DFT results

crystal; space group; method; formation enthalpy [eV atom⁻¹]
Y2Rh3Ir3B4; P2/m; DFT (r2SCAN); -0.8
Ca9As3N2; P-3m1; DFT (r2SCAN); -1.1